HfMoSb<sub>4</sub> in #8 (temperature: 300, mass of: Hf, mass: 96.0) was studied in Boltzmann equation in r²SCAN, with Hf's mass set to 96, where its mean phonon Γ/ω at room temperature (r2SCAN BTE, atomic mass of one species altered) equals 0.67 %, its wave-like tunneling fraction of the lattice thermal conductivity at room temperature from the Boltzmann transport equation in r2SCAN with the mass of one element altered equals 0.74 %, its four-phonon contribution to the total scattering rate of heat-carrying phonons at room temperature with one element's mass modified (BTE, r2SCAN) equals 2.6 % and its mean free path Λ<sub>50</sub> at which the normalized cumulative κ<sub>lat</sub> reaches 0.5 (r²SCAN BTE, one element's mass modified, T = 300 K) equals 51.0 nm.

KYBeF<sub>6</sub> in #11 (temperature: 300, mass of: F, mass: 4.8) was studied in Boltzmann equation in r²SCAN, with F's mass set to 4.8, where its mean phonon Γ/ω at room temperature (r2SCAN BTE, atomic mass of one species altered) equals 8.11 %.